Computed values

Cu6InGe (Pmm2), (100) surface
functional: r2SCAN+rVV10
surface energy: 1.39 J m-2